Simulation summary

Sr2TiBiO6 [P4/mmm]; SevenNet-0 (machine-learned potential) (remark: without LO-TO splitting); highest optical phonon frequency at Γ: 683 cm^-1